r2SCAN+rVV10 predicts that the ligand transfer O* + COCl2 → O-COCl* + Cl*, which hands Cl to a top Zr atom (originally bonded to 6 O) on clean monoclinic ZrO2(-111) surface (1.33 nm² surface cell) has a d_Cl-Zr (new bond, product) of 2.45 Å and a d_C-O (new bond, product) of 1.28 Å.